rev-vdW-DF2 predicts that the splitting of adsorbed SiH2N(C(CH3)(NCH3))(CH3) into surface-bound SiH2 and N,N'-dimethylacetamidinate fragments on the (111) face of nickel (Me-amd: N,N'-dimethylacetamidinate) (remark: not checked against measurements) has a surface reaction energy ΔE, each adsorbate in its own cell of 0.02 eV.